[r2SCAN meta-GGA] TiTaNiPd (No. 99): mean Bader basin volume (Ti) = 10.3 Å³, mean Bader basin volume (Ta) = 17.4 Å³, mean Bader basin volume (Ni) = 13.4 Å³, mean Bader basin volume (Pd) = 18.4 Å³
[r²SCAN+rVV10] Y₅Pd₂Te₂ (No. 64): electrons per atom (filled shells, Te 5p) = 4.5, band centre from the Fermi level (filled shells, Te 5p) = -4.13 eV